compound	space group	method	mean atomic volume [Å^3/atom]
triclinic Li3MoO4	P-1	r²SCAN	9.0